WIr8 (I4/mmm)
functional: r2SCAN
shear modulus: 231 GPa
Young's modulus: 575 GPa
Poisson ratio: 0.24
density: 22.1 g/cm³
hydrostatic bulk modulus: 372 GPa
universal anisotropy index: 0.23

MgAuGa (P-62m)
functional: r2SCAN
shear modulus: 33.7 GPa
Young's modulus: 89.5 GPa
Poisson ratio: 0.33
density: 9.11 g/cm³
hydrostatic bulk modulus: 80.1 GPa
universal anisotropy index: 1.3